Pb₅HgS₆ (lead mercury sulfide) [P3̄m1] by MGGAC -> electron effective mass 0.22 mₑ